{"compound": "zinc-blende Si0.5Ge0.5 (110) surface", "space_group": "F-43m, No. 216", "system": "13.9 Å film, hydrogen-capped", "method": "GGA-PBE", "electron affinity [eV]": 3.53}
{"compound": "rock-salt potassium iodide (001) surface", "system": "10.5 Å film", "method": "SCAN", "electron affinity [eV]": 1.24, "experiment": "KI (Fm-3m): electron affinity = 1.1 eV"}
{"compound": "cubic cadmium telluride (110) surface", "system": "4.7 Å film", "method": "vdW-DF-C09", "electron affinity [eV]": 3.15, "experiment": "CdTe (zinc blende, F-43m): electron affinity = 4.28 eV (300 K)"}
{"compound": "CdHgZnTe3", "space_group": "P3m1", "system": "(11-20) surface, 4.5 Å film", "method": "PBE+D3(BJ)", "electron affinity [eV]": 3.07}
{"compound": "CuTe2Cl", "space_group": "P21/c, No. 14", "system": "2D form, 2 layers", "method": "PBE+D4", "electron affinity [eV]": 4.42}
{"compound": "MgMnZn2Cl8", "system": "sheet", "method": "GGA-PBEsol", "electron affinity [eV]": 4.36}
{"compound": "chalcopyrite copper indium sulfide (110) surface", "space_group": "I-42d, No. 122", "system": "3.9 Å film", "method": "revPBE", "electron affinity [eV]": 3.97, "experiment": "CuInS2 (chalcopyrite, I-42d): electron affinity = 4.04 eV"}
{"compound": "ordered Sc0.5Ga0.5N (11-20) surface", "space_group": "R-3m, No. 166", "system": "4.7 Å film", "method": "LDA", "electron affinity [eV]": 4.01}
{"compound": "WSSe", "space_group": "P-3m1, No. 164", "system": "2D form, 1 layer", "method": "LDA", "remark": "doubtful", "electron affinity [eV]": 3.86}
{"compound": "SnGeSiN4 (010) surface", "space_group": "P21/m, No. 11", "system": "7.9 Å film", "method": "HSE03", "electron affinity [eV]": 5.31}
{"compound": "GaIn2P3 (11-20) surface", "space_group": "P3m1, No. 156", "system": "4.1 Å film", "method": "r²SCAN", "electron affinity [eV]": 3.56}
{"compound": "ordered Mg0.5Cd0.5Te (11-20) surface", "space_group": "R3m, No. 160", "system": "9.3 Å film", "method": "r2SCAN+rVV10", "electron affinity [eV]": 3.59}
{"compound": "ordered ZnS0.5Se0.5 (11-20) surface", "space_group": "P3m1, No. 156", "system": "9.9 Å film", "method": "HSE06@PBE", "electron affinity [eV]": 3.49}
{"compound": "ordered Mg0.5Zn0.5O (11-20) surface", "space_group": "P3m1, No. 156", "system": "9.8 Å film", "method": "PBE0@PBE", "electron affinity [eV]": 2.99}
{"compound": "bismuth selenochloride (001) surface", "space_group": "Pnma, No. 62", "system": "11.7 Å film", "method": "HSE06@PBE", "electron affinity [eV]": 4.16}
{"compound": "titanium orthosilicate (001) surface", "space_group": "P21, No. 4", "system": "4.8 Å film", "method": "GGA-PBEsol", "electron affinity [eV]": 5.25}
{"compound": "lead(II) bromide", "space_group": "Cmce, No. 64", "system": "2D form, 2 layers", "method": "rev-vdW-DF2", "electron affinity [eV]": 4.47}
{"compound": "InGaPAs", "space_group": "Pmn21", "system": "(100) surface, 6.2 Å film", "method": "HSE06@PBE", "electron affinity [eV]": 4.40}
{"compound": "KAsF6", "space_group": "R-3", "system": "(11-20) surface, 3.7 Å film", "method": "HSE06@PBE", "electron affinity [eV]": 2.86}
{"compound": "Ga2O3", "system": "(0001) film, about 9 Å thick", "method": "SCAN", "electron affinity [eV]": 4.06}
{"compound": "ZnCdPF (11-20) surface", "space_group": "P-6m2, No. 187", "system": "8.1 Å film", "method": "r²SCAN", "electron affinity [eV]": 3.81}
{"compound": "corundum-type indium(III) oxide (0001) surface", "system": "7.3 Å film", "method": "PBE+D3(BJ)", "electron affinity [eV]": 5.04, "experiment": "In2O3 (Ia-3): electron affinity = 4.5 eV"}
{"compound": "ordered Cd0.5Zn0.5Se (11-20) surface", "space_group": "R3m, No. 160", "system": "4.2 Å film", "method": "GGA-PBE", "electron affinity [eV]": 3.73}
{"compound": "orthorhombic yttrium chromite (100) surface", "system": "5.5 Å film", "method": "GGA-PBEsol", "remark": "not the ground state", "electron affinity [eV]": 3.41}
{"compound": "rubidium fluorosilicate (110) surface", "space_group": "Fm-3m, No. 225", "system": "6.1 Å film", "method": "GGA-PBE", "electron affinity [eV]": 1.49}
{"compound": "SnSiO4", "space_group": "P-421m", "system": "(100) surface, 4.5 Å film", "method": "GGA-PBE", "electron affinity [eV]": 5.40}
{"compound": "wurtzite gallium(III) arsenide (10-10) surface", "space_group": "P63mc, No. 186", "system": "13.7 Å film", "method": "HSE06@PBE", "electron affinity [eV]": 3.71, "experiment": "GaAs (cubic, F-43m): electron affinity = 4.07 eV"}
{"compound": "SiO2", "space_group": "Pna21", "system": "(010) surface, 14.2 Å film", "method": "GGA-PBEsol", "electron affinity [eV]": 4.46, "experiment": "SiO2 (amorphous): electron affinity = 0.9 eV (300 K, approximate)"}
{"compound": "AlGaNAs (11-20) surface", "space_group": "P3m1, No. 156", "system": "3.5 Å film", "method": "LDA", "electron affinity [eV]": 3.32}
{"compound": "ordered PbTe0.5S0.5 (11-20) surface", "space_group": "R-3m, No. 166", "system": "8.9 Å film", "method": "r²SCAN", "electron affinity [eV]": 3.46}
{"compound": "CdZnSb4", "space_group": "F222", "system": "(110) surface, 4.6 Å film", "method": "LDA", "electron affinity [eV]": 3.99}
{"compound": "2H-tin(IV) sulfide", "space_group": "P-3m1, No. 164", "system": "2D form, 1 layer", "method": "HSE06@PBE", "electron affinity [eV]": 4.94, "experiment": "SnS2 (P-3m1): electron affinity = 4.2 eV"}